Calculations on monoclinic Ba2AlH7 (C2/c) with DFT-r2SCAN yield an elastic constant C46 of 3.0 GPa.
Calculations on cubic Zr4Ir2N (Fd-3m) with DFT-r2SCAN yield a N(E_F) with SOC of 0.67 per eV per atom and a cohesive energy per atom with spin-orbit coupling (SOC) of 6.91 eV per atom.
Calculations on trigonal Hf4CAs2N (P-3m1) with DFT-r2SCAN yield an imaginary part of the interband dielectric function at 3 eV of 14 and an imaginary part of the interband dielectric function at 5 eV of 9.3.
With r2SCAN+rVV10, we obtain for monoclinic Cs2Pb2TeS2 (C2/m) an E(VB) − E(VB−1) of 0.21 eV.
With r2SCAN+rVV10, we obtain for orthorhombic NaGaSeS (I212121) an effective electron mass in the a direction of 0.26 m_e, an electron effective mass m_e* along the b direction of 0.28 m_e and an electron effective mass along [001] of 0.28 m_e.
Calculations on monoclinic NiCoMnS3 (P21/m) with r2SCAN+rVV10 yield an elastic constant C46 of 18.4 GPa.
With DFT-r2SCAN, we obtain for monoclinic TlS2IO8 (C2/m) an E(VB) − E(VB−1) of 0.20 eV.
With DFT-r2SCAN, we obtain for tetragonal Sc3Cu2 (P4/mmm) a ΔE_f of -0.20 eV per atom.
With r2SCAN+U, we obtain for cubic CrTaF6 (Fm-3m) an absolute value of the spin moment μ_S at the Cr site (SOC included) of 3.92 μ_B.
Calculations on monoclinic PtVSe4 (Cm) with r2SCAN+rVV10 shifted to the HSE06 gap yield a n_∞ of 3.90, an electronic part of the relative permittivity (ε_el) of 15.2, a refractive index at 589 nm of 3.98, a static electronic birefringence of 0.733, a refractive-index anisotropy at 589 nm of 0.966 and a direct absorption onset at α = 1 μm⁻¹ of 1.14 eV.
With r2SCAN+rVV10, we obtain for monoclinic CsY5Te8 (C2/m) a Cs 5p electron count per atom (filled states) of 6.0, an occupied Cs 5p band center relative to the valence band maximum of -8.73 eV, an Y 4d electron count per atom (filled states) of 1.8, a Te 5s electron count per atom (filled states) of 1.7, an occupied Te 5s band center relative to the valence band maximum of -10.31 eV and a Te 5p electron count per atom (filled states) of 4.7.
Calculations on tetragonal Cu2SnTe4 (I-42m) with r2SCAN+rVV10 yield a d_NN(Cu–Te) of 2.53 Å and a d_NN(Sn–Te) of 2.79 Å.
Calculations on tetragonal Y4ZrIn5 (P4/mmm) with DFT-r2SCAN yield an In 5p electron count per atom (filled states) of 2.2 and a DOS-weighted average of E − E_F over occupied In 5p states of -2.29 eV.
With DFT-HSE06, we obtain for trigonal KPbBiBr6 (P-31c) a calculated E_g (direct) of 3.77 eV, a calculated E_g (with SOC) of 2.90 eV and a calculated direct band gap with SOC of 2.90 eV.
Calculations on monoclinic FeSeBr7 (Pc) with r2SCAN+U+rVV10 yield a d_NN(Fe–Br) of 2.34 Å and a d_NN(Se–Br) of 2.34 Å.
With DFT-r2SCAN, we obtain for trigonal HfZr3Al8 (P3m1) a g(E_F) of 0.29 per eV per atom.
With r2SCAN+rVV10, we obtain for orthorhombic SrSn3Se4 (Cmmm) a Bader partial charge averaged over Sr sites of 1.48 e, a Bader partial charge averaged over Sn sites of 0.93 e and a Bader partial charge averaged over Se sites of -1.07 e.
Calculations on tetragonal LaZnSi (I-4m2) with DFT-r2SCAN yield a La 5d electron count per atom (filled states) of 2.4, a DOS-weighted average of E − E_F over occupied La 5d states of -1.99 eV, a La 4f electron count per atom (filled states) of 0.1, a DOS-weighted average of E − E_F over occupied La 4f states of -1.65 eV, a Zn 3d electron count per atom (filled states) of 9.9 and a DOS-weighted average of E − E_F over occupied Zn 3d states of -7.42 eV.
With r2SCAN+rVV10, we obtain for monoclinic Y6Bi2SbSe3 (C2/m) an unscreened free-carrier plasma energy ħω_p of 3.76 eV, a lowest bare plasma energy over all polarisations of 3.50 eV, a position of the lowest plasmon resonance of 15.38 eV, an absorptance averaged over the solar spectrum in the opaque limit of 60 %, a visible transmittance T_vis at a film thickness of 10 nm of 51 % and a width of the energy range where the principal components of Re ε differ in sign of 0.00 eV.
Calculations on trigonal Ca3Rh2Pd2As4 (P-3m1) with DFT-r2SCAN yield a ΔE_f of -0.94 eV per atom.
With r2SCAN+U, we obtain for monoclinic Na3FeO3 (Cc) a hydrostatic pressure coefficient of the energy gap of 39.2 meV/GPa, a calculated dE_g/d ln V of -2.33 eV, a calculated derivative of the smallest direct gap with respect to ln V of -2.46 eV, a fractional change in magnetic moment per fractional change in volume of 0.04 and a bulk modulus (K) of 59.5 GPa.
Calculations on orthorhombic Zn7O2(AsO6)(AsO4) (Imma) with DFT-r2SCAN yield a DOS effective mass m_d* of the conduction band of 0.28 m_e, a N_C (300 K) of 3.6e+18 cm^-3, a splitting between the lowest and second-lowest conduction bands of 2.27 eV, a hole effective mass of 1.6 m_e, a density-of-states mass m_d* for holes of 5.6 m_e and a N_v at 300 K of 3.3e+20 cm^-3.
Calculations on tetragonal LaGdO2Te (I4mm) with DFT-HSE06 yield a calculated E_g (direct) of 2.59 eV and a calculated E_g (with SOC) of 2.26 eV.
With r2SCAN+rVV10, we obtain for orthorhombic HgUO4 (Cmmm) an effective electron mass in the a direction of 5.0 m_e, an electron effective mass along [001] of 6.8 m_e and an electron effective mass m_e* along the b direction of 22 m_e.